Ga2AlAs3 (P3m1), at 4 GPa | r2SCAN | lowest zone-center optical phonon frequency (negative if imaginary): 57.77 cm^-1 | lattice thermal conductivity at room temperature, averaged over x, y and z: 42.69 W m⁻¹ K⁻¹ | lattice contribution to the thermal conductivity normal to the c axis at room temperature: 46.02 W m⁻¹ K⁻¹ | average lattice thermal conductivity of the isotopically pure crystal at room temperature: 43.40 W m⁻¹ K⁻¹